[GGA-PBEsol] GaAl3BAs5 [R3m] (remark: doubtful: it includes the strain energy of another functional's geometry): E_mix (ref. Ga4BAs5 and Al4BAs5, both R3m) = 5.422 meV atom⁻¹
[PBEsol+D3] Ga3AlBAs5 [R3m] (remark: doubtful: it includes the strain energy of another functional's geometry): E_mix (ref. Ga4BAs5 and Al4BAs5, both R3m) = 7.522 meV atom⁻¹